Calculated properties

Compound & Space group & System & Functional & Average DOS within approximately ±0.2 eV of the Fermi level [states/eV per atom] & Spin polarization near the Fermi level [%] & Maximum spin magnetic moment on a single atom [Bohr magnetons] \\
\hline
tetragonal Sr2RuGeO6 & I4/m, no. 87 & in the Sr2RuSnO6 lattice & PBEsol & 0.369 & -94.84 & 1.361 \\